a-SiO₂ with a surface OH coverage of 4.1 per nm², reaction [C2H3O2]* + HfCl4 → Cl* + [C2H3O2]HfCl3 at a full inhibitor layer of acetic acid (bound by AcOH + OH* → C2H3O2* + H2O; 3.4 per nm²), less one molecule per cell,, 1.45 nm² cell, gas at 10 Pa | transition-state theory on r2SCAN+rVV10 (remark: not checked against measurements; one patch of a glass that a learned potential made; the slab has a lower form; with estimated vibrations) | base-10 logarithm of the per-site net rate in s⁻¹ at 150 °C, assuming no competing reactions: -4.7 | base-10 logarithm of the per-site net rate in s⁻¹ at 250 °C, assuming no competing reactions: -2.8 | base-10 logarithm of the per-site net rate in s⁻¹ at 350 °C, assuming no competing reactions: -2.4
amorphous Si₃N₄, surface groups: 4.3 NH₂/nm² + 4.3 NH/nm², reaction [C5H7O2]* + Ru(EtCp)2 → EtCp* + [C5H7O2]Ru(EtCp) (Ru(EtCp)2 = bis(ethylcyclopentadienyl)ruthenium) at a full inhibitor layer of acetylacetone (enol) (bound by Hacac + NH2* → C5H7O2* + NH3; 3.4 per nm²), less one molecule per cell,, 1.16 nm² cell, gas at 10 Pa | transition-state theory on ωB97M-V//r2SCAN+rVV10 (remark: not checked against measurements; from a constrained structure, not a true saddle; its edge-sharing tetrahedra may be unusually reactive; one patch of a glass that a learned potential made; the final products' energy is unknown; the slab has a lower form; with estimated vibrations) | base-10 logarithm of the per-site net rate in s⁻¹ at 150 °C, assuming no competing reactions: -71.0 | base-10 logarithm of the per-site net rate in s⁻¹ at 250 °C, assuming no competing reactions: -57.7 | base-10 logarithm of the per-site net rate in s⁻¹ at 350 °C, assuming no competing reactions: -48.7